Computed values

When the N-S pair (interstitial N and S on Ru's site) in ruthenium (Ru) [P6_3/mmc, hexagonal] (96-atom host supercell, defects separated by 3.66 Å, no host atom adjacent to both, 6 ruthenium atoms next to the nitrogen) is calculated with r²SCAN (remark: not checked against measurements; the interaction reaches far, so further shells and periodic images may matter), the binding energy Eb (positive values indicate an attractive interaction) is 0.275 eV.

When a single F atom on a freestanding h-BN monolayer with one N vacancy (relaxed defect with distinct sides, one designated upper) is calculated with rev-vdW-DF2 on r²SCAN+rVV10 geometries (remark: barely checked against measurements), the binding energy at the most stable site (relative to the free atom, positive if bound) is 6.76 eV, the E_ads(½ F2) at the deepest site is -5.58 eV and the deepest-site energy referenced to an adatom on the defect-free sheet is -4.68 eV.

We ran r²SCAN+rVV10 on single Pb atom on suspended single-layer InSe with one V_Se in the top face (remark: this method missed its lab check) and found that its binding energy at the most stable site, relative to the free atom (positive = bound) is 2.50 eV, its ETS − E_free atom for penetration through the sheet is -0.74 eV, its lowest-energy-site energy with respect to bulk lead is 0.60 eV, its transition-state energy for passing through the sheet, relative to bulk Pb is 2.36 eV, its energy relative to an adatom on the pristine sheet at its deepest site is -1.35 eV and its energy at the top of the pass-through path measured from the adatom state on the pristine monolayer is 0.41 eV.

We ran RPBE on rescaled r²SCAN geometries on the Co-F pair (Co on Cu's site and F on Cu's site) in Cu [Fm-3m] (108-site supercell, 2.12 Å apart, on lattice sites 2.53 Å apart, sharing 2 host neighbours) (remark: the same calculation in r2SCAN missed its lab check on indium's pairs in Cu and Ag) and found that its binding energy Eb (positive values indicate an attractive interaction) is -0.001 eV.

When the Ga-O pair (Ga on Si's site and O off-centre on a vacant Ni site) in NiSi [Pnma] (MnP type structure, 96-site supercell, 1.96 Å apart, on lattice sites 2.36 Å apart, sharing no host neighbours, O beside 2 Si) is calculated with RPBE on rescaled r²SCAN geometries (remark: not checked against measurements; may include binding to the vacancy beside O), the binding energy Eb (positive values indicate an attractive interaction) is -0.202 eV.

We ran r²SCAN on the F-H pair (F off-centre on a vacant Mo site and interstitial H) in molybdenum (Mo) [Im-3m, cubic] (108-site supercell, F–H distance 2.33 Å, 2 shared host neighbors, F coordinated by 5 Mo and H by 4 Mo) (remark: not checked against measurements; may include binding to the vacancy beside F; the interaction reaches far, so further shells and periodic images may matter) and found that its binding energy Eb (positive values indicate an attractive interaction) is 0.290 eV.

We ran r²SCAN+rVV10 on single S atom on free-standing graphene, V6 pore, 6 rim C–H terminations (one H per rim atom) (remark: barely checked against measurements; a lower state that displaces an atom of the sheet isn't counted) and found that its binding energy at the most stable site (relative to the free atom, positive if bound) is 1.47 eV and its deepest-site energy referenced to an adatom on the defect-free sheet is -0.90 eV.